DFT results

Hf3N4Nb [Pm-3m, no. 221] by RPBE (remark: doubtful: the cell and its end members may not have kept one structure) → energy of mixing from HfN and NbN in the Fm-3m structure -6.715 meV/atom
HfN4Nb3 [Pm-3m, no. 221] by SevenNet-l3i5 (machine-learned potential) (remark: doubtful: the cell and its end members may not have kept one structure) → energy of mixing from HfN and NbN in the Fm-3m structure -25.75 meV/atom